First-principles data

When Hg2Zn3Se2Te3 (space group R3m) is calculated with HSE, the V/N is 29.1 A^3/atom. We ran r2SCAN+SOC on As replacing Si (next to 4 C) in Si2C (space group I-4m2) (1 in 20) and found that its density of states N(E) averaged over approximately EF ± 0.4 eV is 0.144 states/eV per atom. When Ba substituting for Ta in M-YTaO4 (space group C2/c) (1 in 4) is calculated with GGA-PBEsol, the total spin moment per cell is 3 Bohr magnetons and the maximum spin magnetic moment on a single atom is 0.499 Bohr magnetons. We ran GGA-PBEsol on a neutral O vacancy (site 8 of 8) in CsH5P2O8 (space group P-1) (32-atom cell, from the pure elements) and found that its E_f is 3.31 eV. When a freestanding sheet of In2PbF4 (space group I4/mmm) (4 layers) is calculated with r2SCAN+rVV10, the calculated band gap is 1.11 eV. We ran MS-PBEl on the (101) surface of Ti6C2N (space group P42/mnm) (8.7 Å film) and found that its density of states N(E) averaged over approximately EF ± 0.2 eV is 0.670 states/eV per atom. When a (110) film of ZrTiPd2 (about 13 Å thick (on the ordered crystal's own axes), with Pt for the outermost Pd) is calculated with HISS, the calculated band gap is 0.00 eV. We ran MS-B86bl on Zr6Sc2Si (space group Immm) (remark: doubtful: it includes the strain energy of another functional's geometry) and found that its energy of mixing ΔE_mix (reference states: Sc8Si and Zr8Si, both in space group I4/mmm) is 0.354 meV per atom. When Ca2Ag2CuNi7 (space group Pm) is calculated with r²SCAN, the bulk elastic modulus is 127 GPa. We ran GGA-PBEsol on the (111) surface of Hf2Rh6C (space group Fm-3m) (9.2 Å film) and found that its work function is 5.20 eV. We ran HSE on half-Heusler TiCoAs (space group F-43m) and found that its V/N is 14.1 A^3/atom. We ran HSE12s+SOC on the (100) surface of In4AlP2Sb3 (space group C2) (9.7 Å film) and found that its E_vac − E_VBM is 4.58 eV.